Calculated properties

- monoclinic zirconium(IV) oxide, Ta_Zr–V_O complex, defect charge 0, S = 1/2, O position (4 × Zr, d_avg = 2.21 Å), ~C1 point symmetry: HSE06 summed spin population Σρ(O) 0.24 electrons, summed spin population Σρ(Ta) 0.62 electrons, summed spin population Σρ(Zr) 0.14 electrons
- amorphous InGaZnO4 with 6.9 OH per nm², band of the skeletal bend at OH bonded to Ga and In (mixed with the skeletal bend at C bonded to three C and N; In-O stretch of OH bonded to Ga and In; one mode per cell) at the reacting site before the step O-H* + O-SiH2(NHtBu)* → (O)2SiH2* + tBuNH2 (earlier: SiH2(NHtBu)2 binds at O-H and loses NHtBu as tBuNH2), 1.2 nm² cell: r²SCAN+rVV10 (remark: not checked against measurements; one small patch, and a learned potential made the glass; less sure, as it couples to atoms that were held) IR intensity per cell with the field normal to the surface 0.0 km/mol
- *CH3OH → *CH2OH + *H on CO*-precovered Ru(10-15), 8.9 CO* nm⁻², supercell area of 1.35 nm²: rev-vdW-DF2 (remark: this method missed its lab check on clean surfaces' barriers; the barrier may be too high, as the path starts above the reactants' lowest state; the layer rearranges into a higher form than its reference, and a lower one may exist; the search may have missed a lower arrangement of the layer; any barrier to entering the layer is left out) transition-state energy relative to the gas-phase reactant -0.17 eV
- gallium mononitride, Ca_Ga–P_N complex, ground-state configuration in each charge state: DD-r²SCAN (remark: the pair may not be bound; not checked against measurements) lowest eigenvalue of the elastic dipole tensor in charge state -1, with the Fermi level at the VBM (positive for lattice expansion) 26.2 eV, P2 (principal elastic dipole components ordered P1 ≤ P2 ≤ P3, positive = expansive), q = -1, EF = E_VBM 34.3 eV, largest principal elastic dipole component, q = -1, Fermi level referenced to and set at the VBM (positive sign for lattice dilation) 34.3 eV
- the reaction CCHN* → CHC* + N* on Co/Si-terminated CoSi2(110): r²SCAN+rVV10//rev-vdW-DF2 (remark: not checked against measurements) reaction energy for separately adsorbed reactants and products 0.46 eV
- hydroxyl-covered anatase TiO2(001) with a terminal OH density of 4.7 × 10¹⁴ cm⁻², N atom (in C7H18NSi, which has no bond to the surface; bonded to H, 2 C and Si; donating an H bond to O) of reacted trimethyl(pyrrolidino)silane (turned into C7H18NSi (with H from the slab, with no bond to the surface)), adsorbate coverage of 0.78 per nm²: PBEsol ΔSCF on r²SCAN+rVV10 geometries (remark: its lab check passed, but had no case like this; the real surface's full reconstruction is left out; other products may be lower) N 1s binding energy (referenced to the vacuum level of the adsorbate-free surface, calibrated to one measured line) 406.36 eV
- germanium, Bi_Ge–F_i complex, at the measured lattice, charge 0, atom: Bi with 4 Ge at 2.68 to 2.80 Å, part of the defect: PBEsol ΔSCF on r²SCAN geometries (remark: such values missed their lab check, which had only other elements; one k-point can split like atoms by about 0.3 eV; the frozen core may make Bi's shifts too large) Bi 4f core-level binding energy shift relative to substitutional Bi on the Ge site in charge state +1 -0.44 eV
- substitutional In on the Ti site 4.2 Å below the Si-terminated C49-TiSi2(021) surface, a shortest, c intermediate, b longest axis: RPBE on rescaled rev-vdW-DF2 geometries (remark: the same calculation in rev-vdW-DF2 missed its lab check on pure metals; the real surface would probably be partly covered by its own adatoms) substitutional incorporation energy (In source: gaseous InH3 minus 3/2 H2, Ti sink: crystalline Ti) 3.45 eV
- single aluminum atom supported on bare m-HfO2(-111): transition-state theory on HSE06//r²SCAN+rVV10 with r²SCAN+rVV10's prefactor (remark: the same calculation in r2SCAN+rVV10 missed its lab check on barriers) hopping rate per path in the second easiest direction at 25 °C 2.6e-07 s⁻¹, hopping rate per path in the second easiest direction at 100 °C 0.0023 s⁻¹, hopping rate per path in the second easiest direction at 250 °C 73 s⁻¹, hopping rate per path in the second easiest direction at 400 °C 23000 s⁻¹
- zinc monoselenide, point defect V_Se, overall spin moment 1 μB when the defect charge is +1, 0 μB when it is 0: HSE06 (remark: one charge is never the lowest (negative U); from an extrapolated curve; such values missed their lab check) lattice relaxation energy in charge state +1, starting from the relaxed structure of charge state 0 1.22 eV
- α-cristobalite SiO2(101) terminated by 4.9 non-geminal single silanol groups per nm², reaction O-H* + ReF6 → O-ReF5* + HF (first ligand exchange), 1.63 nm² supercell: r²SCAN+rVV10 (remark: not checked against measurements) adsorption energy before reaction, E(adsorbed) − E(separated) -0.39 eV, reaction energy ΔE, separated reactants → separated products -0.33 eV, reaction energy at the most stable site found, from separated reactants to separated products -0.41 eV, reaction energy ΔE, separated reactants → adsorbed products (before desorption) -0.33 eV, product desorption energy 0.00 eV
- transition-state structure for B diffusing into RhAl(110) (Al/Rh termination), 1.3 boron atoms nm⁻², on the path linking the energetically preferred shallow (≤ 2.15 Å) and deeper (2.15–4.3 Å) subsurface positions: rev-vdW-DF2 largest atomic displacement in the host lattice 0.53 Å, deformation energy E_def of the host lattice 2.32 eV
- Er-substituted BaTiO3 perovskite (2 Er replacing Ti, 1 O vacancy, 8-f.u. cell), zero-stress geometry in P1, lowest-energy atomic arrangement found, axes chosen so that apc ≤ bpc ≤ cpc: PBEsol (remark: not checked against measurements; includes local shifts around the defects) average polar shift of Ti in the a direction 0.118 Å, mean polar displacement Δ_Ti along b 0.118 Å, average polar displacement of Ti along c 0.056 Å, point-charge polarization with formal ionic charges 17.8 μC/cm²
- Zn- and W-codoped o-Hf0.5Zr0.5O2 (Pca2₁), Zn at 6.25% and W at 6.25% of the cation sublattice, stress-free, single Hf14Zr14Zn2W2O64 special quasirandom structure, collective polarization reversal through the Pbcm intermediate with oxygen crossing the cation planes: r2SCAN (remark: the same calculation in r2SCAN+rVV10 missed its lab check; real films switch at far lower fields) homogeneous-switching coercive field from the path's steepest slope, forward 15.9 MV/cm, intrinsic coercive field from the maximum slope of the switching path, backward 14.7 MV/cm
- Al(acac)(CH3)2 adsorbate on the (111) facet of molybdenum, acac: acetylacetonate: rev-vdW-DF2 (remark: this method missed its lab check on binding energies) harmonic Gibbs free energy of adsorption at 10 Pa and 200 °C -1.91 eV, harmonic Gibbs free energy of adsorption at 10 Pa and 300 °C -1.57 eV, harmonic Gibbs free energy of adsorption at 10 Pa and 400 °C -1.24 eV
- reaction Hf(HCl)Cp2NCl* → HfCp2NCl* + HCl* on Hf/N-terminated HfN(100): rev-vdW-DF2 (remark: a reactant or product has no intact minimum) length of the breaking Hf-Cl bond in the transition state 3.46 Å, modulus of the imaginary harmonic frequency of the transition structure on a rigid slab 24 cm^-1, net charge on the adsorbate at the saddle point (Bader partitioning) -1.32 e, ZPVE correction to the forward barrier height 0.00 eV